## Ta$_{3}$Nb$_{2}$TiC$_{6}$ (space group No. 1), neutral V$_\text{C}$ defect (site 5 of 6), 24-atom supercell
r2SCAN meta-GGA results
mean radial displacement of the defect's first coordination shell (positive outward): 0.049 Å
maximum displacement of a host atom from its unrelaxed position: 0.068 Å

## MgSc$_{2}$RuC (space group No. 123), neutral V$_\text{Sc}$ defect, 30-atom supercell
r2SCAN meta-GGA results
mean radial displacement of the defect's first coordination shell (positive outward): -0.084 Å
maximum displacement of a host atom from its unrelaxed position: 0.591 Å

## BiSO (space group No. 139), neutral V$_\text{S}$ defect, 30-atom supercell
r2SCAN meta-GGA results
mean radial displacement of the defect's first coordination shell (positive outward): -0.025 Å
maximum displacement of a host atom from its unrelaxed position: 0.139 Å

## Sr2RuCoO6 (space group C2/m), neutral Ru vacancy, 40-atom cell
r2SCAN meta-GGA results
mean radial displacement of the defect's first coordination shell (positive outward): 0.287 Å
maximum displacement of a host atom from its unrelaxed position: 0.394 Å

## Sr2YRh4Sb3 (space group P-4m2), neutral Rh vacancy (site 3 of 3), 30-atom cell
r2SCAN meta-GGA results
mean radial displacement of the defect's first coordination shell (positive outward): 0.015 Å
maximum displacement of a host atom from its unrelaxed position: 0.100 Å

## BaSrAl4 (space group F-43m), neutral Ba vacancy, 24-atom cell
r2SCAN meta-GGA results
mean radial displacement of the defect's first coordination shell (positive outward): -0.060 Å
maximum displacement of a host atom from its unrelaxed position: 0.173 Å

## La$_{5}$Ru$_{2}$Au (space group No. 69), neutral V$_\text{Ru}$ defect, 32-atom supercell
r2SCAN meta-GGA results
mean radial displacement of the defect's first coordination shell (positive outward): 0.086 Å
maximum displacement of a host atom from its unrelaxed position: 0.188 Å

## Mg$_{2}$Pd$_{4}$AuBi (space group No. 166), neutral V$_\text{Au}$ defect, 32-atom supercell
r2SCAN meta-GGA results
mean radial displacement of the defect's first coordination shell (positive outward): -0.066 Å
maximum displacement of a host atom from its unrelaxed position: 0.182 Å

## Hf$_{2}$TiPt$_{9}$ (space group No. 123), neutral Pt$_\text{Hf}$ defect, 48-atom supercell
r2SCAN meta-GGA results
mean radial displacement of the defect's first coordination shell (positive outward): 0.017 Å
maximum displacement of a host atom from its unrelaxed position: 0.065 Å

## Zr3CN (space group R3m), neutral C vacancy, 35-atom cell
r2SCAN meta-GGA results
mean radial displacement of the defect's first coordination shell (positive outward): 0.077 Å
maximum displacement of a host atom from its unrelaxed position: 0.088 Å

## SrMg5Bi4 (space group P-3m1), neutral Bi vacancy (4-fold site), 40-atom cell
r2SCAN meta-GGA results
mean radial displacement of the defect's first coordination shell (positive outward): -0.103 Å
maximum displacement of a host atom from its unrelaxed position: 0.163 Å

## Ti5O (space group C2/c), neutral Ti vacancy (site 2 of 3), 36-atom cell
r2SCAN meta-GGA results
mean radial displacement of the defect's first coordination shell (positive outward): 0.075 Å
maximum displacement of a host atom from its unrelaxed position: 0.077 Å

## ordered Mg$_{0.4}$Cd$_{0.6}$S (space group No. 44), neutral Cd$_\text{Mg}$ defect, 30-atom supercell
r2SCAN meta-GGA results
mean radial displacement of the defect's first coordination shell (positive outward): 0.081 Å
maximum displacement of a host atom from its unrelaxed position: 0.087 Å

## Hf3Ta2S3Se7 (space group P3m1), neutral S vacancy (site 1 of 3), 45-atom cell
r²SCAN+D3(BJ) results
mean radial displacement of the defect's first coordination shell (positive outward): 0.409 Å
maximum displacement of a host atom from its unrelaxed position: 0.441 Å

## SrAg2Si2 (space group I4/mmm), neutral Sr vacancy, 25-atom cell
r2SCAN meta-GGA results
mean radial displacement of the defect's first coordination shell (positive outward): -0.025 Å
maximum displacement of a host atom from its unrelaxed position: 0.045 Å

## Cs$_{2}$MoBr$_{6}$ (space group No. 225), neutral V$_\text{Br}$ defect, 36-atom supercell
r2SCAN meta-GGA results
mean radial displacement of the defect's first coordination shell (positive outward): 0.278 Å
maximum displacement of a host atom from its unrelaxed position: 0.278 Å